Simulation summary

* rutile SnO2, Mg_i migration, charge state +2: RPA+ on HSE06's orbitals (remark: this method missed its lab check) Em along [0 0 1] 0.29 eV
* orthorhombic Si2N2O (Cmc21), Ti_i migration, charge state +2, unpaired electrons: 2: r2SCAN Em along [0 0 1] 0.90 eV
* wurtzite GaN, diffusion of Ga-site Sc via Ga vacancies, charge state -3: RPA+ on HSE06's orbitals (remark: this method missed its lab check) hopping barrier within the (0 0 1) plane 2.29 eV
* Ga2O3 (C2/m), S migration by the interstitial mechanism, β-phase, charge +2: r2SCAN Em along [0 1 0] 0.85 eV, upper limit of the migration energy within the (0 0 1) plane 2.06 eV, upper limit of the migration energy for three-dimensional diffusion 2.09 eV
* Cu2In2Se3S (C2), Cu migration by the interstitial mechanism, charge: 1, path: the easiest: r2SCAN on a learned potential's paths activation barrier for hopping 0.17 eV
* wurtzite AlN, Cl_i migration, charge state -1: r2SCAN (remark: r2SCAN's barrier changed by +0.32 eV from the smaller supercell to the larger, so it may not be converged in the cell's size; this method missed its lab check) hopping barrier within the (0 0 1) plane 1.12 eV
* Al2O3, Ar migration by the interstitial mechanism, θ-phase, charge 0: RPA+ on HSE06's orbitals (remark: this method missed its lab check) Em along [0 1 0] 0.36 eV
* hexagonal La2O3 (P-3m1), Mo_i migration, charge state +6: HSE06 barrier to migration along the (0 0 1) plane 1.62 eV
* rhombohedral LaAlO3 (R-3c), Zr_i migration, charge state +2, unpaired electrons: 2: HSE06 (remark: In HSE06 the form with 0 unpaired electrons is 0.20 eV lower, and its own barrier is 2.22 eV) migration barrier for 3D percolation 1.67 eV
* rhombohedral YOF (R-3m), Pt_i migration, charge state 0: HSE06 barrier to migration along the (0 0 1) plane 1.53 eV
* polar orthorhombic HfO2, C_i migration, charge state -2: r2SCAN (remark: this method missed its lab check) Em along [0 0 1] 1.14 eV
* bixbyite Y2O3 (Ia-3), diffusion of Y-site Si via Y vacancies, charge state -2: r2SCAN migration barrier for 3D percolation 2.80 eV, energy of the highest-lying transition state in which the impurity atom moves 2.23 eV
* ordered GaSb0.25As0.75 (P-43m), As_i migration, path: the easiest: r2SCAN+rVV10 on a learned potential's paths activation barrier for hopping 0.62 eV
* ordered ferroelectric Hf0.5Zr0.5O2 (Pc), Zn_i migration, charge state +2: r2SCAN Em along [1 0 0] 1.59 eV, upper limit of the migration energy within the (0 1 0) plane 2.10 eV, upper limit of the migration energy for three-dimensional diffusion 3.04 eV
* fcc Ag (Fm-3m), C_i migration: r2SCAN migration barrier for 3D percolation 0.87 eV
* zinc-blende AlAs (F-43m), diffusion of Al-site Be via Al vacancies, charge state -4: HSE06 (remark: The guest and the vacancy have formal charges of one sign, so they may repel, and be kept together only by the definition) migration barrier for 3D percolation 1.90 eV, energy of the highest-lying transition state in which the impurity atom moves 1.90 eV
* AlB2-type TiB2 (P6/mmm), V_B migration, path: the easiest: r2SCAN on a learned potential's paths activation barrier for hopping 1.63 eV
* zinc-blende GaP, Sb_i migration, charge state +1: RPA+ on HSE06's orbitals migration energy Em for 3D transport 1.18 eV
* tetragonal SrTiO3, V_O migration, charge state +2: HSE06 (remark: not checked against measurements) energy barrier of the shortest elementary jump (2.77 Å) 0.46 eV
* bixbyite In2O3 (Ia-3), C_i migration, charge state +4: r2SCAN migration barrier for 3D percolation 1.75 eV
* bulk 2H-MoS2, N_i migration, charge state 0, unpaired electrons: 1: CCSD(T) embedded in RPA+ (remark: The program warned of gap_may_close and lost_moment; The program warned of embedding_orbital_count_uncertain, gap_may_close and lost_moment; this method missed its lab check) hopping barrier within the (0 0 1) plane 2.47 eV
* rock-salt TaC (Fm-3m), C migration by the vacancy mechanism, path: the easiest: r2SCAN on a learned potential's paths activation barrier for hopping 3.73 eV
* rock-salt MgO, H_i migration, charge state -1: r2SCAN (remark: this method missed its lab check) migration energy Em for 3D transport 0.92 eV
* monoclinic ZrO2 (P21/c), diffusion of Zr-site Sr via Zr vacancies, charge state -6: r2SCAN (remark: The guest and the vacancy have formal charges of one sign, so they may repel, and be kept together only by the definition) Em along [0 1 0] 3.09 eV, energy of the highest-lying transition state in which the impurity atom moves 2.38 eV, upper limit of the migration energy within the (1 0 0) plane 3.42 eV, upper limit of the migration energy for three-dimensional diffusion 4.15 eV